| Compound | Space group | Case | Method | Remark | Minimum optical phonon frequency ω_min at the Γ point (imaginary modes negative) [1/cm] |
|---|---|---|---|---|---|
| In2SnPb | I-4m2 | +1% uniaxial strain along [010] | PET-OMAD-S (machine-learned potential) | doubtful: it relaxed to a cell whose proportions differ from the given one's by over 8% | 49.00 |
| orthorhombic AlIn2BAs4 | Amm2 | (001) plane strained biaxially by +1.5% | N12 | - | 48.33 |
| monoclinic SnIrTe4 | C2/m | ε = +4.5% along [001], all other strain components zero | r2SCAN | - | 61.05 |
| AgBiOSe | P4/nmm | +1.5% biaxial strain in the (110) plane | HSE06 | - | -32.72 |